Computed values

According to DFT (r2SCAN), UFeAl (Amm2) has a net moment of 0.33 μB/atom.

At the DFT (r2SCAN) level, monoclinic VPtNaO5 (C2/c) shows a net moment of 0.02 μB/atom.

According to DFT (r2SCAN), trigonal RhBiSbO6 (P-31c) has a net moment of 0.11 μB/atom.

At the r²SCAN+U level, monoclinic UIn2Br6 (P21/c) shows a net moment of 0.22 μB/atom.

At the r²SCAN+U level, triclinic Co3Cu2O8 (P-1) shows a net moment of 0.00 μB/atom.

At the r²SCAN+U level, trigonal NpMnRbBr6 (P-31c) shows a net moment of 0.00 μB/atom.

At the DFT (r2SCAN) level, monoclinic NiCo5 (Cm) shows a net moment of 1.61 μB/atom.

According to DFT (r2SCAN), CuMg2Nb2O8 (C2/c) has a net moment of 0.08 μB/atom.

According to DFT (r2SCAN), orthorhombic AlMgY3 (Cmcm) has a net moment of 0.00 μB/atom.

At the r²SCAN+U level, triclinic Cu2MgMn4P6O24 (P1) shows a net moment of 0.38 μB/atom.

At the r²SCAN+rVV10 level, orthorhombic Zn2Y5Te2 (Cmce) shows a net moment of 0.10 μB/atom.

At the r²SCAN+rVV10 level, monoclinic CrRbP2Se7 (C2) shows a net moment of 0.00 μB/atom.